normal-density amorphous SiO2 generated by bond switching, one He atom, single-cell bottleneck in a ring containing 9 silicon and 9 oxygen atoms, center-to-nearest-atom distance 2.1 Å in the pristine glass, closest approach 2.32 Å between He and O, evaluated at the transition state
functional: r2SCAN+rVV10
remark: the glass is a bond-switching model
harmonic wavenumber of the guest with the glass held still (highest mode): 470 cm-1
harmonic wavenumber of the guest with the glass held still (2nd highest mode): 170 cm-1

amorphous SiO2 containing one OH for every six silicon atoms (simulated as Si36O75H6), one Xe atom, static structure, most stable location in one simulation box, center-to-nearest-atom distance in undisturbed glass: 3.08 Å, shortest contact: Xe···O 3.21 Å
functional: r2SCAN+rVV10
remark: the glass is a bond-switching model
harmonic wavenumber of the guest with the glass held still (highest mode): 80 cm-1
harmonic wavenumber of the guest with the glass held still (2nd highest mode): 70 cm-1
harmonic wavenumber of the guest with the glass held still (3rd highest mode): 30 cm-1

methyl-terminated OSG (SiCOH) with Me/Si ≈ 0.67 (Si27C18O45H54 cell), one NH3 molecule, static structure, most stable location in one simulation box, center-to-nearest-atom distance in undisturbed glass: 3.16 Å, shortest contact: H···O 2.34 Å
functional: r2SCAN+rVV10
remark: the glass is a bond-switching model
harmonic wavenumber of the guest with the glass held still (highest mode): 3550 cm-1
harmonic wavenumber of the guest with the glass held still (2nd highest mode): 3550 cm-1
harmonic wavenumber of the guest with the glass held still (3rd highest mode): 3430 cm-1
harmonic wavenumber of the guest with the glass held still (4th highest mode): 1650 cm-1
harmonic wavenumber of the guest with the glass held still (5th highest mode): 1640 cm-1
harmonic wavenumber of the guest with the glass held still (6th highest mode): 1070 cm-1